r²SCAN run on CdSiSe2S [P42/mnm] finished: theoretical E_P at the smallest direct gap = 0.00 eV
r2SCAN+rVV10 run on CsSb3Te2 [P-3m1] finished: theoretical E_P at the smallest direct gap = 2.56 eV